Computed values

Task: estimate the r²SCAN result for CaCuHg2In2 (Pmma).
Answer: density 9.03 g/cm³, energy above competing phases 85 meV/atom, cohesive energy 2.18 eV/atom and states at Fermi level 0.30 per eV per atom